Simulation summary

According to PBE+D3(BJ), ordered In0.5Ga0.5Se [P-6m2] has a unit cell dimension a of 3.892 angstrom, a c lattice constant of 16.35 angstrom, a crystal density of 5.302 g cm⁻³ and an avg. NN distance rNN of 2.555 angstrom.